Simulation summary

- paramontroseite VO₂ in Pnma, point defect Bi_V, 1 in 8: HSE12s (remark: doubtful: the cell isn't fully relaxed) density of states within about 0.4 eV of the Fermi level 0.000 states/eV per atom, net spin moment of the cell 6 μB, largest spin moment on one atom 0.882 μB
- (010)-oriented CN surface in Pnnm, 13.2 Å film: r2SCAN meta-GGA (remark: doubtful) work function 4.45 eV